Task: estimate the GGA-PBEsol result for MgGeBi2 (I-42d).
Answer: mean atomic volume 34.1 Å³ per atom

Task: estimate the GGA-PBEsol result for Sc2AlN3 (P-3m1) (ε_biax = -0.5% in the (0001) plane).
Answer: mean atomic volume 10.1 Å³ per atom

Task: estimate the GGA-PBEsol result for In2P3N5 (I-4m2) (external pressure of 2 GPa).
Answer: mean atomic volume 12.2 Å³ per atom

Q: What does DFT-LDA give for MgCdZn3S5 (R3m)?
A: The mean atomic volume is 20.5 Å³ per atom.